Computed values

tetragonal ordered InP$_{0.5}$Sb$_{0.5}$ (space group P$\bar{4}$m2, tetragonal) / DFT-PBEsol / E$_{form}$: -0.09 eV atom⁻¹
rhombohedral ScB$_2$N$_3$ (space group R32, rhombohedral) / rVV10 / E$_{form}$: -0.92 eV atom⁻¹
trigonal ordered In$_{0.5}$Ga$_{0.5}$Sb (space group P3m1, trigonal) / DFT-PBE (remark: doubtful: it includes the strain energy of another functional's geometry) / E$_{form}$: -0.11 eV atom⁻¹
monoclinic ordered Hf$_{0.5}$Ti$_{0.5}$NbSi$_4$ (space group Cm, monoclinic) / DFT-PBEsol / E$_{form}$: -0.58 eV atom⁻¹
LaH2F (space group P6/mmm) / DFT (LDA) / E$_{form}$: -1.72 eV atom⁻¹
Ge2InGaSe5 (space group P3m1) / DFT-PBE (remark: doubtful: it includes the strain energy of another functional's geometry) / E$_{form}$: -0.34 eV atom⁻¹
ordered W$_{0.5}$Mo$_{0.5}$Te$_2$, sheet / PW91 (remark: doubtful: it includes the strain energy of another functional's geometry) / E$_{form}$: -0.07 eV atom⁻¹
cubic Fe$_3$Au (space group Pm$\bar{3}$m, cubic) / DFT-PBEsol / E$_{form}$: 0.14 eV atom⁻¹